According to PBEsol on HSE06 geometries, a S–vacancy defect pair (S_O–Vac_O) in wurtzite ZnO (space group P63mc, #186) (charge +1, spin 1/2, about Cs symmetry, nucleus: S with 4 Zn at 2.24 to 2.30 Å, part of the defect, 2.24 Å from the atom with the most spin) (remark: this charge is never the stable one; the isotropic part lacks core polarization) has an isotropic ³³S hyperfine coupling a of 15.2 MHz and an axial ³³S hyperfine coupling b (A∥ = a + 2b) of 4.58 MHz.
At the r2SCAN on r2SCAN+rVV10 geometries level, a Cl atom (bonded to Zr; one of 3 alike) of intact adsorbed ZrCl4 on clean Ge(100)-p(2×2) surface with asymmetric dimers (at a coverage of 0.78/nm²) shows a Bader charge of Cl (ground state) of -0.66 e, a Bader charge of Cl (with the core hole, counting its charge) of 0.01 e, an adsorbate's gain of Bader electrons with the core hole (which overstates the charge transfer) of 0.23 and a range of the initial-state Cl 2p3/2 shifts over the like atoms (highest less lowest) of 0.16 eV.
According to r2SCAN, an In atom (bonded to 5 O; to 6 O without the defect; 2.60 Å from the defect) at an O vacancy (charge +2; the missing O was bonded to 1 In and 2 Ga; nearest metals Ga at 2.6 Å, In at 2.6 Å, Ga at 2.8 Å, Ga at 3.0 Å and Ga at 3.2 Å) in amorphous In-Ga-Zn oxide (In:Ga:Zn = 1:4:1) (remark: such values missed their lab check, which had only other elements; a learned potential made the glass; the sign means little, as η is near 1) has a quadrupole coupling C_Q of ¹¹⁵In of 250 MHz and a field-gradient asymmetry η of 0.99.
According to CCSD(T)//ωB97X-D3(BJ), gaseous Hf(EtCp) (name: (ethylcyclopentadienyl)hafnium) (remark: not checked against measurements; spin-contaminated) has a vertical ionization energy of 6.06 eV and a vertical electron affinity of 0.26 eV.
According to r2SCAN, a B–Si defect pair (B_Si–Si_i) in diamond cubic Si (N↑ − N↓ equivalent to 1 μB at q = 0 and 0 μB at q = -1) (remark: one charge is never the lowest (negative U); such energies were too low in their lab check) has a vertical photoionization energy (electron release from charge -1) of 0.40 eV, a vertical emission energy if radiative (hole capture at charge -1) of 0.37 eV and a vertical photoionization energy (hole release from charge 0) of 0.77 eV.
According to PBEsol on HSE06 geometries, a Ga dangling bond (backed by three N) with Si in place of the Ga (charge +2; 1.6 Å into the Al0.25Ga0.75N from the interface at the metal face (0001) of Al0.25Ga0.75N; nearest its centre are Si at 0.0 Å, N at 1.7 Å and N at 1.7 Å) in a stack of Al0.25Ga0.75N with SiO2 films on its polar faces (remark: atoms' shifts narrowly missed their lab check; one small model of the interface) has an initial-state N 1s binding-energy shift caused by the defect (one atom 3.6 Å from the defect's centre) of 0.68 eV, an initial-state N 1s binding-energy shift caused by the defect (one atom 3.7 Å from the defect's centre, the lower in value of 2 sorts there) of 0.73 eV and an initial-state N 1s binding-energy shift caused by the defect (one atom 3.7 Å from the defect's centre, the higher in value of 2 sorts there) of 0.81 eV.
At the r2SCAN with semicore states level, an O atom (bonded to 2 In and 1 Ga at 1.90 to 2.11 Å) in non-crystalline In-Ga oxide of metal composition In:Ga = 2:1 (melt-quench model no. 6, without defects) (remark: such values missed their lab check; a learned potential made the glass) shows a quadrupole coupling C_Q of ¹⁷O of 3.90 MHz.
According to DD-r2SCAN, a F–Ge defect pair (F_O–Ge_Al) in alpha-Al2O3 (most stable geometry for each charge state) (remark: the pair may not be bound; not checked against measurements) has a relaxation volume (charge +2, Fermi level at the valence band top) of 4.0 Å³, a relaxation volume (charge +2, Fermi level at the conduction band bottom) of 20.1 Å³, a slope of the formation energy with tensile biaxial strain in the (001) plane (charge +2, Fermi level at the valence band top) of 59 meV/%, a slope of the formation energy with tensile strain under uniaxial stress along [100] (charge +2, Fermi level at the valence band top, minimum over orientations) of -14 meV/% and a slope of the formation energy with tensile strain under uniaxial stress along [100] (charge +2, Fermi level at the valence band top, maximum over orientations) of 44 meV/%.
At the r2SCAN+rVV10 on rev-vdW-DF2 geometries level, an ordered monolayer of the amine C8H19N (R-NH2 → RNH2*, R = octyl) on bare Al(111) (4.84 molecules per nm², 1 per cell) (remark: not checked against measurements; a thicker slab binds a little more weakly) shows a reaction energy per molecule (from the uncoated surface and the gas, negative if favourable) of -1.19 eV.
According to ωB97X-D3(BJ), the transition state of the gas-phase protolysis Ta(CH3)3Cl2 + CH3OH → Ta(CH3O)(CH3)3Cl + HCl (singlet path) has a magnitude of the imaginary frequency of 703 cm-1 and a total Hirshfeld charge on the first reactant's atoms of -0.09 e.
At the optB86b-vdW on r2SCAN geometries level, vacancy-mediated Cr diffusion in TaN (space group P-62m, #189) (Ta-site substitutional–vacancy pair, vacancy also on the Ta site) (remark: not checked against measurements; may not be converged with the cell's size) shows a solute-vacancy binding energy (positive if they attract) of -0.10 eV.
According to r2SCAN with HSE06 band edges, an interstitial P atom in B4C (space group Cm, #8) (remark: a lower state may be missing; a charge may not be stable; a further charge may be stable) has a lowest stable charge of -3 e.